HfBa2OS3 (Immm, #71), (010)-oriented surface, 10.0 Å film by DFT (r2SCAN) -> ionisation energy 4.51 eV
Ir2YB2 (Fddd, #70), (010)-oriented surface, 4.6 Å film by DFT-PBEsol -> workfunction 4.57 eV
AlGa5PSb5 (P1, #1), neutral aluminum on the antimony site (site 2 of 5), 24-atom cell by DFT (r2SCAN) -> avg. 1NN radial relaxation around the defect (+ outward, − inward) -0.102 Å, greatest distance moved by any host atom 0.137 Å
Al3ZnMg3Ge2 (P-62m, #189), (10-10)-oriented surface, 17.5 Å film by DFT-PBEsol -> D(E) averaged from about 0.2 eV below to about 0.2 eV above E_F 0.306 states/eV per atom
Al5Lu3O12 garnet by hybrid DFT (HSE06) -> formation energy per atom -3.40 eV atom⁻¹
Sb4S3Se3 (Pmc21), sheet, 2 layers by rev-vdW-DF2 -> CBM effective mass 0.28 m0
Mn4PtPd2Co2 (C2/m, #12) by DFT-PBEsol -> average nearest-neighbor distance around Pt (CN = 12) 2.670 Å
Rh2Sc7Se2 (Imm2, #44), (010)-oriented surface, 7.0 Å film by DFT (r2SCAN) -> E_surf 1.88 J/m²
CrCsSe2 (R-3m, #166), (11-20)-oriented surface, 7.7 Å film by DFT (r2SCAN) -> electron affinity (EA) 2.84 eV
BaCu2O2 (I41/amd) by vdW-DF3-opt1 -> calculated largest gap near E_F 1.375 eV, calculated gap between the highest occupied and lowest unoccupied levels 1.375 eV
Ru2USi2 (I4/mmm, #139), (100)-oriented surface, 8.2 Å film by hybrid DFT (HSE06) (remark: not the ground state) -> calculated energy band gap 0.00 eV; vs expt.: bulk Ru2USi2 (I4/mmm): band gap 0 eV (a metal, no gap)
VHfGe (P4/nmm, #129) by DFT (r2SCAN) -> V/N 16.4 Å³/atom